{"formula": "ZnTe", "case": "Br replacing Te (Br_{Te})", "xc": "HSE06", "remark": "this charge state isn't settled", "distance from the Br atom to its nearest neighbour, Zn (charge -1) [Å]": 2.51, "displacement of the Br atom from the lattice site (charge -1) [Å]": 0.79}